Simulation summary

Within r2SCAN ΔSCF on r2SCAN+rVV10 geometries, a surface Si atom (bonded to 3 Si, and to Br of the adsorbate; 0.3 Å below the adsorbate-free surface's top heavy atom; one of 2 alike) beside reacted Br2 (split into 2 × Br (on Si)) on bare Si(100) in the p(2×2) buckled-dimer reconstruction (surface coverage 0.85 nm⁻²) (remark: its lab check passed, but had no case like this; other products may be lower) is found to have a core-level Si 2p3/2 binding energy (from the vacuum level of the adsorbate-free surface, calibrated to one measured line) of 104.95 eV, a core-level Si 2p3/2 binding-energy shift (relative to the substrate's own line) of 0.70 eV, an initial-state part of the Si 2p3/2 shift (relative to the substrate's own line) of 0.54 eV and a final-state (screening) part of the Si 2p3/2 shift (relative to the substrate's own line) of 0.16 eV.